Calculated properties

t-LaVO<sub>4</sub>, Ca<sub>La</sub>, 1 in 6; r2SCAN; cell length a 7.433 Å; c-axis lattice parameter 6.537 Å; average distance from the impurity site to the 8 nearest atoms 2.496 Å; ΔV/V (per-atom volumes) -1.010 %
Sr<sub>6</sub>IrRh [Amm2, #38]; r2SCAN; cell length a 10.00 Å; b 4.267 Å; c-axis lattice parameter 13.90 Å
YbOs<sub>2</sub> [P6<sub>3</sub>/mmc, #194]; r2SCAN; cell length a 5.271 Å; c-axis lattice parameter 8.690 Å [experiment: a = 5.268, c = 8.69 Å (MgZn2 type (C14))]
SrSnO3 [Imma]; r2SCAN; cell length a 5.717 Å; b 8.050 Å; c-axis lattice parameter 5.763 Å
Y<sub>2</sub>InAlN<sub>4</sub> [Pm, #6]; PBEsol; cell length a 5.422 Å; b 3.587 Å; c-axis lattice parameter 6.255 Å
tetragonal InTe [I4/mcm, #140], Nb<sub>In</sub> (10-fold site), 1 in 16; r2SCAN; cell length a 8.255 Å; c-axis lattice parameter 7.359 Å
In4HgSeTe2 [P2/m]; r2SCAN; cell length a 7.246 Å; b 4.354 Å; c-axis lattice parameter 7.619 Å
TaCoNi2 [I-4m2]; r2SCAN; cell length a 3.633 Å; c-axis lattice parameter 7.240 Å; density 12.42 g/cm3; average nearest-neighbor distance 2.564 Å; minimum atomic pair distance r<sub>min</sub> 2.564 Å
HfTiGe<sub>2</sub>O<sub>8</sub> [Imm2, #44]; HSE06; cell length a 6.386 Å; b 6.496 Å; c-axis lattice parameter 6.009 Å
Co<sub>2</sub>PtCu<sub>2</sub> [Immm, #71]; r2SCAN; cell length a 2.630 Å; b 3.580 Å; c-axis lattice parameter 12.89 Å; density 12.04 g/cm3; average nearest-neighbor distance 2.475 Å; minimum atomic pair distance r<sub>min</sub> 2.444 Å
In2Ga3P5 [I-4m2]; HSE06; cell length a 3.979 Å; c-axis lattice parameter 28.33 Å; density 4.395 g/cm3; average nearest-neighbor distance 2.428 Å; minimum atomic pair distance r<sub>min</sub> 2.387 Å
K2NaNbO4 [No. 82], Rb dopant on a K site (site 2 of 2), 1 in every 10 substituted; PBEsol; cell length a 6.088 Å; c-axis lattice parameter 7.800 Å; average distance from the impurity site to the 4 nearest atoms 3.128 Å; ΔV/V (per-atom volumes) -4.585 %
PbSnSe<sub>2</sub> [P4/nmm, #129], Cl<sub>Se</sub> (next to 1 Pb and 5 Sn), 12.5% Cl; PBEsol; cell length a 4.289 Å; c-axis lattice parameter 12.08 Å; average distance from the impurity site to the 6 nearest atoms 3.061 Å; ΔV/V (per-atom volumes) 1.883 %
AuInBi [P3m1, #156], Zn<sub>In</sub> (site 1 of 3), 1 in 12; r2SCAN; cell length a 4.652 Å; c-axis lattice parameter 12.57 Å; average distance from the impurity site to the 10 nearest atoms 3.184 Å; ΔV/V (per-atom volumes) -0.794 %
BaAu<sub>3</sub>Ga<sub>2</sub> [P6/mmm, #191], Pt<sub>Au</sub>, 1 in 18; r2SCAN; cell length a 6.160 Å; c-axis lattice parameter 3.952 Å; average distance from the impurity site to the 4 nearest atoms 2.566 Å; ΔV/V (per-atom volumes) -0.759 %
Hf<sub>3</sub>NbCN<sub>2</sub> [I4mm, #107], W<sub>Hf</sub> (4-fold site), 1 in 15; r2SCAN; cell length a 4.497 Å; c-axis lattice parameter 9.056 Å; average distance from the impurity site to the 4 nearest atoms 2.227 Å; ΔV/V (per-atom volumes) -1.113 %
FeCoAs [P-62m, #189], Mn<sub>Fe</sub>, 1 in 9; PBEsol; cell length a 5.912 Å; c-axis lattice parameter 3.533 Å; average distance from the impurity site to the 11 nearest atoms 2.623 Å; ΔV/V (per-atom volumes) 0.350 %
YCoSn [Pnma, #62]; r2SCAN; cell length a 7.311 Å; b 4.533 Å; c-axis lattice parameter 7.274 Å; density 7.345 g/cm3; average nearest-neighbor distance 2.681 Å; minimum atomic pair distance r<sub>min</sub> 2.589 Å
B20 PdAl, As<sub>Al</sub>, 1 in 16; r2SCAN; cell length a 4.874 Å; average distance from the impurity site to the 7 nearest atoms 2.620 Å; ΔV/V (per-atom volumes) 0.605 %
Sr6MgAg, (100) film, about 9 Å thick ({110} on the underlying tetragonal axes); PBEsol; cell length a 5.711 Å; b 20.39 Å; average nearest-neighbor distance 3.550 Å; separation of the outermost nuclei along the surface normal 5.873 Å
Sc<sub>2</sub>Ni<sub>9</sub>Ga [P4/mmm, #123], Cu<sub>Ni</sub> (site 3 of 4), 1 in 36; r2SCAN; cell length a 3.655 Å; c-axis lattice parameter 10.75 Å; average distance from the impurity site to the 12 nearest atoms 2.610 Å; ΔV/V (per-atom volumes) 0.205 %
Ta2NbSi3C6 [P3m1]; r2SCAN; cell length a 3.210 Å; c-axis lattice parameter 16.41 Å
MnAu<sub>6</sub>Ag<sub>2</sub> [C2/m, #12]; r2SCAN; cell length a 9.230 Å; b 4.048 Å; c-axis lattice parameter 8.761 Å; density 15.55 g/cm3; average nearest-neighbor distance 2.865 Å; cell angle beta (conventional cell) 108.7 deg
alpha-CsReO4 [I41/amd]; r2SCAN; cell length a 5.909 Å; c-axis lattice parameter 14.76 Å; density 4.936 g/cm3; average nearest-neighbor distance 1.967 Å; minimum atomic pair distance r<sub>min</sub> 1.741 Å [experiment: CsReO4 (orthorhombic H0_4, Pnma): density = 4.99 g/cm³]
eta-Ti<sub>4</sub>Cu<sub>2</sub>O, Zr<sub>Ti</sub> (6-fold site), 1 in 16; r2SCAN; cell length a 11.46 Å; average distance from the impurity site to the 6 nearest atoms 2.566 Å; ΔV/V (per-atom volumes) 1.798 %
Ti2TaMoAl8 [Pmm2], Hg substituting for Al (site 3 of 8), 1 in 16; PBEsol; cell length a 3.897 Å; b 4.021 Å; c-axis lattice parameter 12.00 Å; average distance from the impurity site to the 12 nearest atoms 2.852 Å; ΔV/V (per-atom volumes) 1.561 %
NaNb<sub>3</sub>O<sub>8</sub> [Pmmn, #59], Zr<sub>Nb</sub> (4-fold site), 1 in 12; HSE06; cell length a 3.788 Å; b 8.746 Å; c-axis lattice parameter 10.40 Å; average distance from the impurity site to the 4 nearest atoms 1.999 Å; ΔV/V (per-atom volumes) 0.679 %
YRuSi [P4/nmm]; r2SCAN; cell length a 4.205 Å; c-axis lattice parameter 6.506 Å
Al<sub>4</sub>Co [C2/m, #12]; PBEsol; cell length a 4.359 Å; b 11.13 Å; c-axis lattice parameter 3.019 Å; density 3.785 g/cm3; average nearest-neighbor distance 2.464 Å; mean Co–neighbor distance (8 nearest neighbors) 2.475 Å
K2H2AlOF5 [Cmcm], Hg substituting for Al, 1 in 4; HSE06; cell length a 9.654 Å; b 8.057 Å; c-axis lattice parameter 7.903 Å; average distance from the impurity site to the 6 nearest atoms 2.156 Å; ΔV/V (per-atom volumes) 5.565 %
TiTaPt<sub>2</sub>Al<sub>4</sub> [Pmm2, #25]; r2SCAN; cell length a 3.673 Å; b 3.959 Å; c-axis lattice parameter 8.490 Å
MnGa<sub>5</sub> [I4/mcm, #140]; r2SCAN; cell length a 6.428 Å; c-axis lattice parameter 9.726 Å